Calculated properties

| Crystal | Space group | Case | Functional | Lattice thermal conductivity within one 100 nm grain (a) [W/(m K)] | Lattice thermal conductivity within one 100 nm grain (b) [W/(m K)] | Lattice thermal conductivity within one 100 nm grain (c) [W/(m K)] |
|---|---|---|---|---|---|---|
| CuBSeS | No. 9 | absolute temperature 300 K | DFT (r2SCAN) | 3.6 | 3.2 | 3.9 |
| strontium thioaluminate | No. 66 | absolute temperature 600 K | DFT (r2SCAN) | 3.5 | 1.0 | 0.94 |